Computed values

monoclinic MoPdS6Ti [Cm, monoclinic] / r2SCAN+D3(BJ) / electronic density of states near the Fermi level (within about 0.4 eV): 0.210 states/eV per atom
orthorhombic Hf3Se8W [Pmm2, orthorhombic], Se-site As (As_Se) (site 4 of 4), 1 out of 16 / r2SCAN / electronic density of states near the Fermi level (within about 0.4 eV): 0.365 states/eV per atom
RhPt [R-3m], neutral Rh vacancy, 32-atom cell / PBEsol / electronic density of states near the Fermi level (within about 0.4 eV): 1.545 states/eV per atom
NiAs-type PtSn, Pt-site Ag (Ag_Pt), dopant: Ag, 25% / PBEsol / electronic density of states near the Fermi level (within about 0.4 eV): 0.412 states/eV per atom
tetragonal CHf2N [P4/mmm, tetragonal], N-site S (S_N), dopant: S, 12.5% / r2SCAN / electronic density of states near the Fermi level (within about 0.4 eV): 0.213 states/eV per atom
trigonal C5GeSn6 [P3m1, trigonal], C-site As (As_C) (site 5 of 5), 1 out of 15 / LDA / electronic density of states near the Fermi level (within about 0.4 eV): 0.235 states/eV per atom
orthorhombic Ir2MoNbSi2 [Pmc21, orthorhombic] / RPBE / electronic density of states near the Fermi level (within about 0.4 eV): 0.543 states/eV per atom / spin polarization P close to the Fermi level: 2.63 % / highest spin moment of any atom: 0.291 Bohr magnetons
rhombohedral CaGe2MgSi2 [R3m, rhombohedral] / LDA / electronic density of states near the Fermi level (within about 0.4 eV): 0.221 states/eV per atom
monoclinic Hf2N7Ti5 [C2/m, monoclinic], N-site C (C_N) (site 4 of 4), dopant: C, 14.3% / PBEsol / electronic density of states near the Fermi level (within about 0.4 eV): 0.367 states/eV per atom
orthorhombic Cu2F5Li [Cmcm, orthorhombic] / PBEsol / electronic density of states near the Fermi level (within about 0.4 eV): 0.389 states/eV per atom / spin polarization P close to the Fermi level: -80.72 % / highest spin moment of any atom: 0.716 Bohr magnetons
trigonal GeSe2 [P-3m1, trigonal] / PBE / electronic density of states near the Fermi level (within about 0.4 eV): 0.302 states/eV per atom
pyrite-type OsS2 [Pa-3] / PBEsol / electronic density of states near the Fermi level (within about 0.4 eV): 0.395 states/eV per atom
tetragonal CN3Nb2Ti2 [I4/mmm, tetragonal], N-site P (P_N) (next to 2 Nb and 4 Ti), 1 out of 12 / LDA / electronic density of states near the Fermi level (within about 0.4 eV): 0.423 states/eV per atom
LaHg2 [P6/mmm], under -1% of biaxial strain in the (0001) plane / PBEsol / electronic density of states near the Fermi level (within about 0.4 eV): 0.717 states/eV per atom
hexagonal ClLa5Sn3 [P63/mcm, hexagonal] / PBEsol / electronic density of states near the Fermi level (within about 0.4 eV): 0.841 states/eV per atom
delta1-MoN, Mo-site W (W_Mo), dopant: W, 25% / r2SCAN / electronic density of states near the Fermi level (within about 0.4 eV): 0.535 states/eV per atom
Al, neutral interstitial C atom (C_i), 36 atoms/cell / r2SCAN / electronic density of states near the Fermi level (within about 0.4 eV): 0.381 states/eV per atom
trigonal CNbTi [P3m1, trigonal], neutral interstitial N atom (N_i), 27 atoms/cell / optB86b-vdW / electronic density of states near the Fermi level (within about 0.4 eV): 0.613 states/eV per atom
tetragonal Ga2GeSnTi2 [P4mm, tetragonal], Sn-site Cd (Cd_Sn), 1 out of 4 / optB88-vdW / electronic density of states near the Fermi level (within about 0.4 eV): 0.629 states/eV per atom
Mg3Ag4In [R-3m], Li substituting for Ag (14-fold site), 1 in 16 / PBE / electronic density of states near the Fermi level (within about 0.4 eV): 0.256 states/eV per atom
orthorhombic CoCu3 [Cmcm, orthorhombic], Cu-site Au (Au_Cu) (next to 2 Co and 10 Cu), dopant: Au, 8.33% / PBEsol / electronic density of states near the Fermi level (within about 0.4 eV): 0.731 states/eV per atom / spin polarization P close to the Fermi level: -57.39 % / total spin moment m_s of the cell: 6.465 Bohr magnetons / highest spin moment of any atom: 1.616 Bohr magnetons
orthorhombic NbReS8W2 [Pmm2, orthorhombic] / r2SCAN+D3(BJ) / electronic density of states near the Fermi level (within about 0.4 eV): 0.322 states/eV per atom
trigonal Au3CoCu2Sn6 [P-3m1, trigonal] / PBEsol / electronic density of states near the Fermi level (within about 0.4 eV): 0.444 states/eV per atom
tetragonal NbRu6Ta [P4/mmm, tetragonal], Ru-site Ir (Ir_Ru) (next to 8 Ru and 4 Ta), 1 out of 24 / PBEsol / electronic density of states near the Fermi level (within about 0.4 eV): 1.084 states/eV per atom